First-principles data

RPBE on rescaled r²SCAN geometries gives the Co-S pair (Co on Cu's site and S on Cu's site) in Cu in Fm-3m (108-site supercell, 4.39 Å apart, on lattice sites 4.37 Å apart, sharing 2 host neighbours) (remark: the same calculation in r2SCAN missed its lab check on indium's pairs in Cu and Ag) a binding energy (positive if they attract) of 0.030 eV.
RPBE on rescaled r²SCAN geometries predicts that the substitutional Ti-S pair (both on Mo sites) in cubic Mo in Im-3m, no. 229 (108-site supercell, 2.75 Å apart, on lattice sites 3.15 Å apart, sharing 4 host neighbours) (remark: the same calculation in r2SCAN missed its lab check on indium's pairs in Cu and Ag) has a binding energy (positive if they attract) of 0.079 eV.
PBEsol on rescaled r²SCAN geometries gives the Ti_Al + H_i defect complex in cubic Al in Fm-3m, no. 225 (108-site supercell, 3.42 Å apart, sharing 2 host neighbours, H beside 4 Al) (remark: not checked against measurements; may not be converged with the k-mesh) a binding energy (positive if they attract) of 0.034 eV.
DFT (r2SCAN) gives an interstitial nitrogen atom paired with a substitutional sulfur atom on the ruthenium site in hexagonal Ru in P6_3/mmc, no. 194 (96-site supercell) (remark: not checked against measurements; the interaction reaches far, so further shells and periodic images may matter) a binding energy (of the most stable configuration found, positive if they attract) of 0.986 eV.